Simulation summary

Calculations on an O atom (bonded to 3 Ga; 2.37 Å from the defect) at an O vacancy holding one H (charge -1; as H on metal; the missing O was bonded to 2 Ga and 1 Zn; nearest metals Ga at 1.4 Å, Ga at 2.0 Å, Zn at 2.0 Å, Ga at 3.3 Å and Ga at 3.5 Å) in a-GaZnO (Ga:Zn = 1:1) with r2SCAN meta-GGA (remark: not checked against measurements; a learned potential made the glass; metals trap two of the electrons; includes a lasting rearrangement of the glass; without the cell's charged background, about 0.2 eV higher per unit of positive charge; with the core hole its sign may differ) yield an initial-state O 1s core-level shift (CLS) from the mean O binding energy in the defect-free film of 0.38 eV and a ΔEB(O 1s, initial state) with respect to the same site in the defect-free cell of 0.10 eV.

With PBEsol on r2SCAN geometries, we obtain for an extra Pd atom in amorphous TiB2 (relaxed from the largest voids, mean over sites) (remark: the same calculation in r2SCAN missed its lab check; a learned potential made the glass; the glass settled further at some sites; single hops understate the barrier to diffusion) a lowest hopping barrier (single jump) of 1.78 eV.